Relaxed structures from a DFT study of a regular O atom near the interface of Al2O3 on cation-terminated In0.5Ga0.5As(001)

They can include metastable forms and reference structures, such as a clean host or a free molecule. Learned potentials proposed many of the starting structures, and made any amorphous part.

A reaction's end (Al58As48Ga28H3In28O98, charge +1), relaxed in r2SCAN:
263
Lattice="11.849 0 0 0 11.7451 0 0.4268 0.5867 31.418" pbc="T T T"
In 6.532 5.66 0.033
In 0.494 0.115 0.099
Ga 9.089 3.147 0.102
O 7.882 10.602 0.157
Ga 2.685 3.322 0.254
In 11.431 6.631 0.287
In 6.141 0.078 0.483
Ga 2.929 9.177 0.87
Ga 8.987 9.29 0.877
As 4.402 4.757 1.519
As 7.664 1.828 1.669
As 10.269 4.722 1.659
As 1.712 1.684 1.843
As 1.563 7.479 1.835
As 7.551 7.482 1.763
As 10.571 10.792 1.899
As 4.437 10.639 2.022
In 0.071 3.24 3.12
In 5.945 3.289 3.086
Ga 9.047 0.388 3.232
Ga 3.124 6.097 3.192
Ga 8.907 6.085 3.252
In 6.022 8.98 3.297
In 0.11 9.129 3.331
Ga 3.033 0.362 3.413
As 1.715 4.651 4.635
As 7.668 10.557 4.624
As 4.493 1.815 4.727
As 10.339 1.86 4.716
As 7.547 4.644 4.702
As 4.357 7.605 4.734
As 10.323 7.585 4.681
As 1.712 10.563 4.806
In 6.077 0.262 6.133
In 0.127 6.144 6.119
Ga 8.988 9.093 6.131
In 11.917 0.334 6.166
Ga 3.067 3.237 6.155
Ga 8.955 3.246 6.187
In 6.004 6.157 6.172
Ga 3.059 9.094 6.233
As 7.632 1.742 7.646
As 1.699 1.783 7.628
As 4.413 4.689 7.64
As 10.358 4.704 7.62
As 1.685 7.611 7.648
As 7.612 7.65 7.615
As 4.461 10.572 7.633
As 10.335 10.567 7.611
Ga 3.079 0.306 9.059
Ga 9 0.28 9.102
In 6.028 3.225 9.089
In 11.941 3.233 9.11
Ga 3.057 6.145 9.093
Ga 8.996 6.183 9.059
In 6.022 9.093 9.12
In 11.923 9.099 9.078
As 7.641 4.714 10.533
As 1.694 10.588 10.5
As 10.364 1.743 10.591
As 4.428 1.766 10.556
As 1.684 4.72 10.578
As 4.439 7.574 10.569
As 10.352 7.614 10.56
As 7.63 10.565 10.574
Ga 3.013 9.066 11.914
In 6.073 0.346 12.016
In 12.008 0.294 12.044
Ga 3.069 3.249 11.996
Ga 9.002 3.267 12.007
Ga 8.982 9.069 12.007
In 6.062 6.13 12.067
In 11.945 6.176 12.072
As 4.417 10.514 13.309
As 10.377 10.52 13.441
As 1.705 1.851 13.504
As 7.619 1.872 13.509
As 4.41 4.687 13.518
As 10.38 4.667 13.545
As 7.686 7.584 13.545
As 1.66 7.721 13.507
Ga 3.061 11.958 14.713
Ga 9.089 0.364 14.787
In 5.985 9.107 14.819
Ga 2.965 6.168 14.901
In 5.963 3.258 15.075
In 12.015 3.321 15.111
Ga 9.054 6.099 15.061
In 11.784 9.002 15.057
As 7.689 10.627 16.11
As 1.566 10.744 16.208
As 4.677 1.247 16.313
As 4.476 7.61 16.34
As 10.374 1.689 16.45
As 1.895 4.697 16.483
As 7.662 4.608 16.565
As 10.425 7.424 16.721
Ga 2.909 9.124 17.372
Ga 8.833 9.09 17.551
In 6.426 6.567 17.746
H 3.66 4.161 17.785
In 0.314 0.531 17.995
Ga 8.931 2.907 18.017
In 6.539 11.956 18.02
O 1.561 8.064 18.141
Ga 3.408 1.925 18.151
In 0.649 6.17 18.236
O 4.246 3.69 18.448
O 7.341 8.296 18.41
O 1.649 2.059 18.674
O 7.939 1.531 18.934
H 9.721 3.757 19.044
O 2.835 10.12 19.064
O 8.739 10.269 19.123
O 3.32 5.995 19.533
Al 1.374 9.055 19.559
O 5.755 10.515 19.64
O 4.039 0.977 19.676
Al 4.631 4.907 19.714
O 6.045 5.985 19.734
O 0.772 4.625 19.778
Al 7.207 9.414 19.797
O 11.522 9.374 19.843
O 11.683 11.788 19.952
Al 1.217 2.979 20.116
Al 10.217 10.672 20.141
Al 4.008 10.944 20.119
O 11.774 6.982 20.439
Al 8.055 1.387 20.761
O 11.53 2.522 20.852
O 2.277 8.337 20.904
O 6.304 1.956 20.978
Al 4.441 2.194 20.959
Al 3.071 6.813 20.994
O 9.633 0.504 21.134
O 5.037 3.927 21.108
O 2.709 3.019 21.176
Al 0.403 5.54 21.215
O 7.16 8.29 21.208
Al 11.027 8.353 21.328
Al 6.21 6.743 21.351
O 9.602 9.549 21.4
O 8.578 3.06 21.468
Al 11.472 0.855 21.637
O 3.185 10.632 21.757
Al 6.789 3.627 21.871
O 7.442 11.772 21.943
Al 10.31 3.273 21.952
O 2.057 5.707 22.022
O 4.541 6.905 21.969
O 10.939 4.913 22.224
O 4.367 1.043 22.335
O 6.952 5.423 22.307
O 1.295 0.951 22.397
Al 2.182 9.245 22.423
O 9.907 7.4 22.46
Al 8.506 8.56 22.497
O 0.372 9.041 22.537
Al 2.846 4.147 22.572
Al 6.099 0.946 22.66
Al 9.051 11.451 22.84
O 10.924 11.427 23.015
Al 2.842 12.002 22.951
O 11.017 2.306 23.265
O 6.572 2.641 23.338
Al 10.283 6.042 23.489
O 4.163 4.721 23.588
O 2.901 8.117 23.61
O 1.496 3.763 23.676
O 8.623 9.926 23.7
Al 1.027 2.039 23.832
Al 3.801 6.561 23.763
O 7.603 7.662 23.814
Al 11.842 10.217 23.824
O 8.874 1.143 23.961
Al 7.31 5.95 23.998
O 1.87 10.39 24.025
O 8.969 5.156 24.227
O 2.772 1.321 24.402
O 6.265 12.151 24.411
O 11.744 6.381 24.451
Al 7.371 1.766 24.622
O 5.256 6.762 24.723
Al 1.134 5.135 24.801
Al 10.313 1.685 24.943
Al 8.186 8.912 25.108
Al 2.444 8.997 25.081
Al 5.025 4.696 25.214
O 6.798 4.772 25.211
O 2.652 5.899 25.21
O 11.054 9.568 25.246
O 12.083 1.431 25.265
O 6.368 9.517 25.383
O 9.482 7.56 25.55
Al 8.54 4.146 25.723
Al 11.413 7.788 25.716
O 10.254 3.371 25.805
Al 3.705 1.483 25.913
O 4.615 3.062 25.945
Al 5.414 8.126 25.881
Al 6.112 11.195 25.897
O 7.851 2.523 26.076
O 1.274 8.324 26.179
O 3.756 8.748 26.202
O 9.75 0.504 26.307
O 1.034 4.32 26.364
O 4.592 11.81 26.525
O 8.6 9.698 26.694
Al 10.293 10.514 26.714
Al 0.754 1.052 26.875
O 4.535 5.378 26.903
Al 2.64 5.103 27.046
O 2.406 1.502 27.15
Al 11.412 3.669 27.14
O 11.153 6.586 27.063
Al 9.385 6.661 27.067
O 6.586 7.459 27.072
O 12.115 11.174 27.077
O 6.966 12.048 27.238
O 8.719 5.058 27.255
Al 8.469 1.291 27.412
Al 2.623 8.107 27.598
Al 4.874 3.677 27.726
O 11.554 2.067 27.897
O 1.927 6.468 27.968
Al 7.635 8.844 28.042
Al 5.606 6.343 28.139
O 3.127 3.82 28.226
O 10.827 9.456 28.213
O 4.931 2.097 28.443
O 4.178 7.569 28.411
O 6.053 9.714 28.417
Al 5.436 12.112 28.378
O 8.76 2.691 28.545
O 6.265 4.631 28.479
Al 12.121 6.217 28.465
O 8.87 7.475 28.475
Al 12.229 10.404 28.631
Al 8.005 4.244 28.737
O 11.747 4.509 28.723
O 1.983 9.528 28.683
Al 3.101 1.967 28.782
O 9.256 12.075 28.863
O 3.73 11.913 29.157
Al 10.617 1.375 29.278
Al 5.203 8.578 29.433
Al 9.993 8.487 29.473
O 8.437 9.518 29.519
O 6.204 7.134 29.743
O 11.451 7.21 29.687
O 11.788 11.753 29.742
Al 3.039 10.482 29.771
Al 8.088 11.173 29.819
O 1.725 2.137 29.927
O 6.525 12.028 29.854
Al 0.645 3.544 30.054
O 8.328 4.776 30.444
O 10.901 2.674 30.586
O 4.196 9.392 30.59
H 4.136 3.244 30.692
O 1.513 4.661 31.08
O 10.457 8.83 31.188
O 2.151 10.778 31.255

A reaction's end (Al58As48Ga28H3In28O98, charge +1), relaxed in r2SCAN:
263
Lattice="11.849 0 0 0 11.7451 0 0.4268 0.5867 31.418" pbc="T T T"
In 6.553 5.624 0.024
In 0.483 0.107 0.061
Ga 9.12 3.131 0.109
O 7.899 10.593 0.134
Ga 2.683 3.314 0.244
In 11.456 6.601 0.286
In 6.154 0.062 0.452
Ga 2.932 9.171 0.863
Ga 8.998 9.275 0.855
As 4.397 4.755 1.515
As 7.661 1.817 1.66
As 10.27 4.717 1.669
As 7.547 7.476 1.746
As 1.69 1.675 1.825
As 1.565 7.478 1.84
As 10.563 10.791 1.889
As 4.438 10.644 2.006
In 0.063 3.227 3.121
In 5.935 3.28 3.071
Ga 9.032 0.377 3.224
Ga 3.121 6.095 3.192
Ga 8.894 6.086 3.243
In 6.012 8.974 3.278
In 0.096 9.127 3.318
Ga 3.016 0.362 3.39
As 1.696 4.653 4.634
As 7.64 10.559 4.623
As 4.463 1.821 4.712
As 10.313 1.859 4.715
As 7.525 4.647 4.691
As 4.343 7.614 4.733
As 10.301 7.592 4.674
As 1.693 10.568 4.794
In 6.031 0.265 6.118
In 0.098 6.145 6.107
Ga 8.961 9.096 6.123
In 11.89 0.331 6.156
Ga 3.043 3.238 6.151
Ga 8.924 3.252 6.178
In 5.982 6.158 6.163
Ga 3.031 9.103 6.223
As 1.667 1.782 7.623
As 7.574 1.759 7.629
As 4.379 4.703 7.637
As 10.317 4.719 7.616
As 1.644 7.627 7.636
As 7.582 7.657 7.613
As 4.414 10.588 7.637
As 10.297 10.575 7.607
Ga 3.021 0.306 9.076
Ga 8.933 0.291 9.069
In 5.986 3.244 9.093
In 11.906 3.242 9.086
Ga 3.017 6.168 9.075
Ga 8.96 6.197 9.065
In 5.988 9.11 9.101
In 11.879 9.104 9.076
As 10.286 1.768 10.536
As 7.586 4.749 10.548
As 1.619 10.59 10.535
As 4.378 1.78 10.555
As 1.634 4.747 10.553
As 4.385 7.614 10.551
As 10.306 7.635 10.582
As 7.587 10.575 10.571
Ga 2.966 9.071 11.937
In 6.012 0.343 12.006
In 11.835 0.277 12.013
Ga 2.999 3.27 11.964
Ga 8.965 3.286 11.984
Ga 8.923 9.087 12.029
In 6.007 6.204 12.059
In 11.91 6.188 12.075
As 4.341 10.551 13.328
As 1.528 1.885 13.389
As 7.617 1.847 13.463
As 4.375 4.704 13.476
As 10.314 4.705 13.543
As 1.64 7.69 13.545
As 10.262 10.528 13.523
As 7.604 7.653 13.59
Ga 2.875 0.279 14.59
Ga 8.974 0.376 14.905
In 6.045 3.323 14.942
Ga 3.023 6.171 14.928
In 5.905 9.185 14.893
In 11.894 3.283 15.085
Ga 8.99 6.138 15.064
In 11.788 9.037 15.061
As 4.224 1.721 16.021
As 1.592 10.735 16.215
As 7.391 10.841 16.309
As 4.484 7.585 16.394
As 10.373 1.638 16.504
As 1.708 4.791 16.494
As 7.661 4.589 16.558
As 10.353 7.509 16.685
H 4.891 0.688 16.904
Ga 2.898 9.084 17.405
Ga 8.728 9.181 17.491
Ga 3.003 3.03 17.651
In 6.414 6.485 17.81
In 0.415 0.519 18.023
Ga 8.941 2.889 18.035
O 1.525 8.046 18.158
In 0.452 6.246 18.347
O 7.408 8.187 18.416
In 6.366 11.991 18.549
O 1.634 2.14 18.596
O 4.359 3.33 18.905
O 8.002 1.522 18.992
H 9.68 3.811 19.038
O 2.864 10.047 19.09
O 8.746 10.232 19.127
O 4.479 0.679 19.532
O 3.416 6.02 19.496
Al 1.393 9.028 19.599
O 0.767 4.637 19.771
Al 4.622 4.832 19.773
O 6.111 5.827 19.791
Al 7.31 9.256 19.835
O 5.807 10.213 19.782
O 11.54 9.36 19.859
O 11.686 11.79 19.952
Al 1.183 2.967 20.092
Al 10.227 10.663 20.145
Al 4.097 10.786 20.16
Al 4.447 2.239 20.549
O 11.797 6.956 20.464
Al 8.11 1.509 20.815
O 11.501 2.516 20.835
O 6.346 2.206 20.879
O 2.299 8.314 20.94
Al 3.142 6.808 20.984
O 2.658 2.917 21.074
O 9.637 0.491 21.156
O 7.256 8.161 21.233
Al 0.499 5.52 21.26
Al 11.042 8.345 21.346
O 4.809 4.008 21.352
Al 6.239 6.687 21.375
O 9.596 9.52 21.384
O 8.627 3.117 21.546
Al 11.469 0.861 21.666
O 3.235 10.606 21.789
Al 6.745 3.685 21.923
O 7.4 11.923 21.918
Al 10.355 3.302 21.981
O 2.171 5.655 21.981
O 4.591 6.918 21.979
O 4.362 1.153 22.117
O 11.016 4.92 22.264
O 1.304 0.919 22.387
Al 3.114 4.069 22.431
O 6.965 5.424 22.377
O 9.958 7.397 22.494
Al 8.547 8.532 22.526
O 0.383 9.044 22.527
Al 2.201 9.233 22.472
Al 6.031 1.06 22.621
Al 9.033 11.483 22.837
Al 2.924 12.091 22.814
O 10.915 11.421 23.043
O 11.067 2.291 23.253
O 6.549 2.67 23.356
Al 10.326 6.039 23.528
O 1.655 3.736 23.6
O 2.932 8.085 23.631
O 4.215 4.732 23.683
O 8.607 9.95 23.681
Al 1.108 2.045 23.806
Al 3.856 6.542 23.804
Al 11.862 10.21 23.835
O 7.66 7.673 23.855
O 8.877 1.165 23.958
Al 7.303 5.979 24.067
O 1.851 10.322 24.064
O 8.992 5.166 24.249
O 2.867 1.282 24.344
O 6.213 12.182 24.374
O 11.814 6.355 24.455
Al 7.365 1.766 24.616
Al 1.236 5.094 24.733
O 5.342 6.789 24.721
Al 10.363 1.66 24.913
Al 8.227 8.923 25.116
Al 2.461 8.967 25.1
O 12.147 1.427 25.239
Al 5.08 4.624 25.243
O 2.69 5.922 25.246
O 6.841 4.754 25.253
O 11.072 9.539 25.25
O 6.404 9.524 25.391
O 9.532 7.543 25.558
Al 8.583 4.124 25.717
Al 11.461 7.758 25.724
O 10.287 3.342 25.779
Al 3.739 1.443 25.889
Al 5.45 8.136 25.893
Al 6.116 11.2 25.857
O 4.674 3.003 25.964
O 7.874 2.504 26.079
O 1.302 8.302 26.216
O 3.785 8.733 26.215
O 1.087 4.284 26.309
O 9.793 12.223 26.273
O 4.609 11.777 26.537
O 8.637 9.68 26.707
Al 10.331 10.489 26.715
Al 0.781 1.031 26.856
O 4.581 5.341 26.903
Al 2.669 5.089 27.028
O 2.438 1.476 27.123
Al 11.466 3.653 27.094
Al 9.428 6.631 27.067
O 11.192 6.551 27.065
O 6.62 7.448 27.08
O 12.138 11.157 27.074
O 6.984 12.033 27.199
O 8.775 5.019 27.262
Al 8.5 1.25 27.371
Al 2.647 8.081 27.605
Al 4.907 3.644 27.739
O 11.585 2.055 27.872
O 1.964 6.436 27.985
Al 7.668 8.813 28.046
Al 5.645 6.313 28.132
O 3.154 3.793 28.212
O 10.86 9.432 28.223
O 4.209 7.54 28.412
O 6.091 9.689 28.439
Al 5.452 12.083 28.357
O 4.957 2.071 28.467
O 8.857 2.64 28.547
O 6.316 4.593 28.476
Al 12.156 6.191 28.466
O 8.904 7.443 28.474
Al 0.397 10.402 28.636
Al 8.061 4.197 28.729
O 11.79 4.48 28.689
O 1.997 9.508 28.692
Al 3.122 1.94 28.762
O 9.267 12.021 28.814
O 3.747 11.886 29.146
Al 10.572 1.411 29.228
Al 5.227 8.55 29.438
Al 10.026 8.457 29.473
O 8.467 9.479 29.533
O 6.228 7.101 29.744
O 11.471 7.17 29.692
O 11.771 11.766 29.724
Al 3.057 10.46 29.766
Al 8.105 11.139 29.793
O 6.55 12.008 29.829
O 1.755 2.121 29.917
Al 0.667 3.523 30.027
O 8.357 4.737 30.439
O 10.918 2.67 30.577
O 4.21 9.367 30.592
H 4.156 3.252 30.699
O 1.512 4.65 31.067
O 10.484 8.803 31.193
O 2.158 10.77 31.244

A reaction's end (Al58As48Ga28H3In28O98, charge +1), relaxed in r2SCAN:
263
Lattice="11.849 0 0 0 11.7451 0 0.4268 0.5867 31.418" pbc="T T T"
In 6.542 5.64 0.024
In 0.491 0.109 0.074
Ga 9.107 3.141 0.108
O 7.898 10.591 0.149
Ga 2.681 3.325 0.252
In 11.45 6.602 0.281
In 6.153 0.059 0.476
Ga 2.93 9.163 0.861
Ga 8.999 9.274 0.868
As 4.402 4.753 1.52
As 7.666 1.817 1.665
As 10.27 4.716 1.669
As 1.701 1.676 1.832
As 1.565 7.469 1.837
As 7.549 7.473 1.756
As 10.571 10.785 1.893
As 4.435 10.631 2.013
In 0.064 3.224 3.124
In 5.94 3.276 3.079
Ga 9.04 0.373 3.228
Ga 3.122 6.089 3.196
Ga 8.899 6.08 3.251
In 6.015 8.968 3.289
In 0.103 9.119 3.323
Ga 3.024 0.355 3.401
As 1.704 4.643 4.636
As 7.653 10.549 4.626
As 4.478 1.809 4.722
As 10.324 1.849 4.72
As 7.535 4.636 4.699
As 4.349 7.601 4.738
As 10.312 7.581 4.679
As 1.702 10.556 4.8
In 6.052 0.253 6.13
In 0.11 6.134 6.116
Ga 8.973 9.084 6.13
In 11.902 0.319 6.163
Ga 3.051 3.227 6.156
Ga 8.935 3.237 6.185
In 5.99 6.144 6.171
Ga 3.043 9.09 6.231
As 7.602 1.737 7.646
As 1.681 1.767 7.629
As 4.39 4.686 7.643
As 10.334 4.698 7.618
As 1.662 7.609 7.646
As 7.595 7.641 7.616
As 4.433 10.57 7.641
As 10.316 10.558 7.614
Ga 3.043 0.291 9.078
Ga 8.968 0.27 9.094
In 5.995 3.216 9.094
In 11.916 3.22 9.097
Ga 3.032 6.148 9.092
Ga 8.974 6.175 9.063
In 6.001 9.088 9.111
In 11.898 9.088 9.085
As 7.604 4.716 10.537
As 1.649 10.574 10.534
As 10.331 1.735 10.575
As 4.394 1.757 10.566
As 1.648 4.718 10.563
As 4.405 7.59 10.569
As 10.325 7.606 10.576
As 7.606 10.551 10.575
Ga 2.988 9.064 11.948
In 6.036 0.319 12.014
Ga 3.015 3.246 11.982
Ga 8.966 3.252 11.985
Ga 8.949 9.058 12.022
In 11.921 0.267 12.061
In 6.034 6.161 12.061
In 11.923 6.164 12.078
As 4.38 10.523 13.346
As 1.636 1.842 13.478
As 7.62 1.83 13.479
As 4.396 4.672 13.479
As 10.318 4.67 13.532
As 1.651 7.677 13.539
As 10.298 10.503 13.497
As 7.636 7.605 13.575
Ga 3.04 0.276 14.719
Ga 8.98 0.317 14.878
Ga 3.043 6.156 14.901
In 5.963 9.149 14.88
In 5.959 3.21 14.977
In 11.871 3.228 15.065
Ga 8.994 6.09 15.062
In 11.788 9.009 15.057
As 1.592 10.72 16.202
As 4.479 1.475 16.327
As 7.445 10.781 16.285
As 1.67 4.792 16.431
As 4.485 7.577 16.376
As 10.349 1.596 16.503
As 7.619 4.551 16.544
As 10.354 7.467 16.687
Ga 2.917 2.947 17.421
Ga 2.897 9.079 17.391
Ga 8.75 9.156 17.503
In 6.423 6.496 17.786
In 0.413 0.497 18.013
Ga 8.875 2.838 18.014
H 5.252 3.254 18.174
O 1.531 8.028 18.15
In 6.109 0.356 18.279
In 0.444 6.24 18.327
O 7.371 8.212 18.404
O 1.632 2.161 18.546
O 4.465 3.554 18.652
O 7.828 1.526 18.944
H 9.638 3.719 19.038
O 2.833 10.065 19.075
O 8.758 10.211 19.128
O 3.366 6.005 19.512
O 4.341 0.777 19.63
Al 1.379 9.032 19.573
O 5.744 10.31 19.679
O 0.748 4.638 19.756
Al 4.634 4.912 19.814
O 6.112 5.878 19.798
Al 7.239 9.338 19.781
O 11.528 9.358 19.843
Al 1.178 2.97 20.049
O 11.696 11.786 19.957
Al 10.219 10.666 20.134
Al 4.045 10.837 20.144
O 11.784 6.96 20.462
Al 8.038 1.46 20.764
Al 4.403 2.167 20.777
O 11.51 2.517 20.826
O 6.294 2.19 20.947
O 2.28 8.321 20.92
O 2.653 2.915 21.047
Al 3.104 6.815 20.989
O 9.612 0.507 21.119
Al 0.461 5.516 21.245
O 7.218 8.244 21.21
O 4.758 3.988 21.318
Al 11.036 8.355 21.34
Al 6.243 6.737 21.381
O 9.621 9.555 21.409
O 8.598 3.09 21.517
Al 11.476 0.862 21.648
O 3.219 10.609 21.784
O 7.386 11.904 21.934
Al 10.334 3.284 21.958
Al 6.806 3.666 21.953
O 2.132 5.659 21.98
O 4.572 6.907 21.963
O 10.974 4.914 22.242
O 4.344 1.126 22.28
O 1.303 0.925 22.404
Al 3.069 4.092 22.429
O 6.944 5.431 22.368
Al 2.194 9.234 22.444
O 9.933 7.404 22.472
Al 8.534 8.566 22.504
O 0.382 9.048 22.531
Al 6.042 1.035 22.687
Al 9.032 11.491 22.819
Al 2.873 12.015 22.917
O 10.912 11.437 23.016
O 11.054 2.306 23.25
O 6.563 2.671 23.393
Al 10.298 6.044 23.506
O 1.638 3.742 23.595
O 2.924 8.097 23.613
O 4.202 4.732 23.669
O 8.603 9.966 23.68
Al 1.088 2.053 23.813
Al 3.847 6.549 23.805
O 7.645 7.69 23.828
Al 11.852 10.229 23.817
O 8.882 1.169 23.958
O 1.871 10.363 24.033
Al 7.27 6.001 24.067
O 8.965 5.184 24.244
O 2.815 1.274 24.405
O 11.79 6.36 24.434
O 6.24 12.176 24.42
Al 7.384 1.762 24.647
Al 1.216 5.107 24.726
O 5.343 6.809 24.699
Al 10.35 1.683 24.92
Al 8.218 8.937 25.103
Al 2.46 8.984 25.079
O 12.124 1.449 25.249
Al 5.066 4.599 25.232
O 6.821 4.764 25.25
O 2.676 5.934 25.225
O 11.07 9.562 25.236
O 6.4 9.533 25.393
O 9.519 7.563 25.546
Al 8.569 4.146 25.718
Al 11.448 7.773 25.702
O 10.278 3.368 25.779
Al 3.723 1.44 25.922
Al 5.446 8.145 25.887
Al 6.124 11.2 25.901
O 4.661 2.997 25.97
O 7.876 2.523 26.096
O 1.295 8.322 26.187
O 3.779 8.746 26.196
O 9.78 0.499 26.286
O 1.078 4.299 26.304
O 4.608 11.781 26.562
O 8.63 9.698 26.697
Al 10.324 10.507 26.708
Al 0.771 1.048 26.862
O 4.569 5.346 26.883
Al 2.66 5.1 27.022
Al 11.457 3.67 27.096
O 11.184 6.571 27.05
Al 9.419 6.652 27.057
O 6.617 7.453 27.068
O 12.132 11.171 27.066
O 2.426 1.482 27.156
O 6.984 12.052 27.231
O 8.76 5.044 27.259
Al 8.499 1.275 27.398
Al 2.642 8.098 27.588
Al 4.895 3.656 27.742
O 11.575 2.073 27.876
O 1.955 6.457 27.965
Al 7.664 8.831 28.039
Al 5.638 6.324 28.119
O 3.145 3.812 28.214
O 10.853 9.451 28.217
O 4.205 7.552 28.39
O 6.081 9.698 28.423
Al 5.448 12.101 28.383
O 4.949 2.087 28.478
O 6.302 4.609 28.47
Al 12.149 6.211 28.454
O 8.9 7.464 28.466
O 8.839 2.668 28.556
Al 0.396 10.414 28.627
Al 8.048 4.221 28.731
O 11.789 4.499 28.688
O 1.998 9.523 28.676
Al 3.115 1.957 28.786
O 9.269 12.05 28.84
Al 10.591 1.416 29.246
O 3.744 11.904 29.171
Al 5.221 8.558 29.426
Al 10.02 8.475 29.47
O 8.461 9.5 29.524
O 6.219 7.11 29.736
O 11.47 7.191 29.682
O 11.786 11.775 29.722
Al 3.052 10.467 29.767
Al 8.107 11.156 29.81
O 6.545 12.013 29.85
O 1.743 2.14 29.93
Al 0.66 3.545 30.036
O 8.347 4.757 30.441
O 10.915 2.686 30.579
O 4.204 9.368 30.583
H 4.14 3.258 30.693
O 1.511 4.668 31.074
O 10.475 8.807 31.191
O 2.151 10.763 31.246
